Calculated properties

Calculations on the formation of 2 carbon adatoms from surface-bound C2 on the ruthenium (10-11) face with RPBE//rev-vdW-DF2 yield an activation energy (Ea) relative to the adsorbed reactant state of 0.63 eV.
Calculations on the reaction RhCp(CO)2* → Rh(cyclo[CCHCHCHCH])(CO)2* + H* on Rh(111) with RPBE//rev-vdW-DF2 (remark: it probably has a faster way to split) yield an activation energy (Ea) relative to the adsorbed reactant state of 1.17 eV and an ETS relative to the gas-phase reactant of -0.25 eV.
With optB88-vdW//rev-vdW-DF2, we obtain for the reaction Ti(N(CH3)2)2(HCl)(NH)* → Ti(N(CH3)2)2(NH)* + HCl* on N/Ti-terminated TiN(100) (remark: the same calculation in rev-vdW-DF2 missed its lab check; only an estimate, as no saddle converged; a reactant or product has no intact minimum; further bonds break past the saddle) an activation energy (Ea) relative to the adsorbed reactant state of 0.23 eV.
With r2SCAN+rVV10//rev-vdW-DF2, we obtain for NHNH* dissociation to NHN* + H* at the (211) surface of iridium (remark: the same calculation in rev-vdW-DF2 missed its lab check) an activation energy (Ea) relative to the adsorbed reactant state of 1.19 eV and an ETS relative to the gas-phase reactant of -2.11 eV.
Calculations on CH3N(C)CH2CH2NCH(ads) → CH3N(C)CH2CH2N(ads) + CH(ads) on mixed-terminated (Al/Ni) NiAl(110) with RPBE//rev-vdW-DF2 yield an activation energy (Ea) relative to the adsorbed reactant state of 1.04 eV.
Calculations on the surface reaction CH3NH(ad) → CH3(ad) + NH(ad) on Si-terminated MoSi2(10-11) (hexagonal phase) with r2SCAN+rVV10//rev-vdW-DF2 (remark: the same calculation in rev-vdW-DF2 missed its lab check) yield an activation energy (Ea) relative to the adsorbed reactant state of 2.51 eV.
With optB88-vdW//rev-vdW-DF2, we obtain for the elementary step CH2NH* + * → CH2* + NH* on Mo(321) (remark: the same calculation in rev-vdW-DF2 missed its lab check) an activation energy (Ea) relative to the adsorbed reactant state of 0.66 eV and an ETS relative to the gas-phase reactant of -1.92 eV.
With optB88-vdW//rev-vdW-DF2, we obtain for the reaction SiH3N(C(CH3)(NCH(CH3)2))(CH(CH3)2)* → iPr-amd* + SiH3* on Ni/Si-terminated NiSi(111) (iPr-amd: N,N'-diisopropylacetamidinate) (remark: the same calculation in rev-vdW-DF2 missed its lab check) an activation energy (Ea) relative to the adsorbed reactant state of 0.79 eV and an ETS relative to the gas-phase reactant of -0.70 eV.
With RPBE//rev-vdW-DF2, we obtain for CH3Br* → CH3* + Br* on the Si-terminated tetragonal WSi2(112) surface an activation energy (Ea) relative to the adsorbed reactant state of 0.59 eV and an ETS relative to the gas-phase reactant of 0.63 eV.
With RPBE//rev-vdW-DF2, we obtain for the surface reaction SiH2Cl2(ad) → SiHCl2(ad) + H(ad) on the Si termination of C54-TiSi2(111) in the presence of 8.8 preadsorbed Br atoms per nm² (slab area 1.36 × 10⁻¹⁴ cm² per cell) (remark: the surface itself rearranges; the layer rearranges into a lower form than its reference; the layer has a lower arrangement that the search missed; counts from the reactant's rearranged layer; the top may be too high, as its layer is in a higher form than the reactant's; the search may have missed a lower arrangement of the layer; may include a further rebuilding of the surface; the layer is metastable; the reactant is unbound in this method, so this means little) an activation energy (Ea) relative to the adsorbed reactant state of 2.87 eV.
With rev-vdW-DF2, we obtain for the SiHCl2* → SiHCl* + Cl* step on the Si-terminated RhSi(011) slab (MnP prototype, axes b < a < c) (remark: this method missed its lab check) an activation energy (Ea) relative to the adsorbed reactant state of 0.05 eV.
Calculations on cleavage of fluorine from surface-bound SiClF3, with SiClF2 and F both staying adsorbed, on CoSi2(111) terminated by silicon with RPBE//rev-vdW-DF2 (remark: the reactant is unbound in this method, so this means little) yield an activation energy (Ea) relative to the adsorbed reactant state of 1.37 eV.